the aqueous cleavage of the Hf-O bond of Hf(OH)3-OSi(OH)3 (a cluster model of a silicate of Hf) by HF, 3 further explicit waters, etchant at 1 mol/L, a path on which the metal first binds the new group | ωB97M-V/SMD//B3LYP-D4 (remark: this method missed its lab check; the metal has fewer neighbors than in many solids, so may react far more easily than its film; the metal may hold too few waters; ωB97M-V's barriers on metals are below measured ones; forms with a further bridge, which can be much lower, were left out) | in vacuo electronic energy contribution to the free energy of activation at 25 °C: 113.3 kJ/mol | solvation contribution to the Gibbs free energy of activation (implicit solvent, 25 °C): -43.8 kJ/mol | zero-point energy contribution to the Gibbs free energy of activation at 25 °C: -5.7 kJ/mol | thermal enthalpy term ΔH‡_therm of the Gibbs energy of activation at 25 °C: -2.0 kJ/mol | entropic component of the activation free energy (−TΔS, 25 °C): 2.6 kJ/mol
zinc-blende GaAs (F-43m), Pt on Ga's site, net spin 0 μB at charge -1 and 1 μB at charge -2 | HSE06 (remark: the spin is unsure) | (-/2-) thermodynamic transition level above the valence band edge: 1.17 eV | (-/2-) thermodynamic transition level below the conduction band edge: 0.18 eV
a-InGaZnO$_4$ (low density, 4.75 g/cc), Zn atom (neighbours O at 1.91, 1.94 and 2.21 Å; H at 1.55 Å; nearest metal Zn at 2.77 Å; 1.55 Å from the defect) at an O vacancy holding one H (charge -1; as H on metal; the missing O was bonded to 2 In and 1 Zn; nearest metals In at 2.1 Å, In at 2.1 Å, Zn at 2.2 Å, Zn at 2.7 Å and Zn at 3.6 Å) | LAK on r2SCAN geometries (remark: such values missed their lab check; a learned potential made the glass; metals trap two of the electrons, and in HSE06 such forms are almost never as stable as charge +1) | ⁶⁷Zn NQCC (C_Q): 36.9 MHz | EFG asymmetry parameter η: 0.77
free-standing rs-GaN(110) (bulk space group Fm-3m, thickness of 7 cation layers), clean slab | HSE06 on r2SCAN+rVV10 geometries (remark: not checked against measurements) | energy of the crystal that it was cut from relative to the bulk wurtzite (P63mc) phase: 967.8 meV per cation
rhombohedral BaTiO$_3$, Cr interstitial (Cr$_{i}$) | HSE06 (remark: a lower state may be missing; less sure for a partly filled d or f shell; the host's gap is unsure; this method missed its lab check) | (5+/3+) thermodynamic transition level above the valence band edge: 0.69 eV | (5+/3+) thermodynamic transition level below the conduction band edge: 3.60 eV | (3+/2+) thermodynamic transition level above the valence band edge: 1.77 eV | (3+/2+) thermodynamic transition level below the conduction band edge: 2.52 eV
H at an interstitial site near the interface between (1$\bar{1}$00)-oriented 4H-SiC and its SiO$_2$ overlayer, 0.1 Å into the 4H-SiC from interface 1, bonded to 1 O at charge +1, bonded to 1 O at charge -1, Fermi level at the VBM of 4H-SiC, against H2 molecules | HISS (remark: one site in one model; its depth differs with its charge; not checked against measurements) | E^f (q = +1): -1.41 eV
amorphous WO3 with 4.1 OH per nm² (a model of tungsten's native oxide), reaction O-H* + Ru(acac)3 → O-Ru(acac)2* + Hacac (Ru(acac)3 = tris(acetylacetonato)ruthenium), 1.46 nm² cell | optB88-vdW//r2SCAN+rVV10 (remark: not checked against measurements; one patch of a glass that a learned potential made) | reaction energy between isolated reactants and isolated products: -1.45 eV
otherwise clean silicon (001) surface with 2×1 periodicity and a single germanium atom immediately below the reaction site, reaction SiH2Cl* → SiH2* + Cl* (decomposition of an adsorbed fragment; the group's Cl moves to a surface Si atom that is three or more bonds from its site, and its Si atom bonds to a surface Si atom that is two bonds from its site) at the two atoms of one dimer (Si-SiH2Cl and Si-Cl), in-plane supercell area 2.36 nm² | r2SCAN+rVV10 | transition-state interatomic distance of the Cl–Si bond made in the reaction: 2.31 Å | R(Si-Si) in the transition-state geometry, new bond: 3.09 Å | d(Si–Cl) at the TS (bond cleaved): 2.48 Å | lower limit of the transition-state imaginary frequency: 171 cm-1